crystal, space group, functional, mean atomic volume [Å³/atom]
NiTi₃VZn, "Imm2, No. 44", DFT-PBEsol, 14.3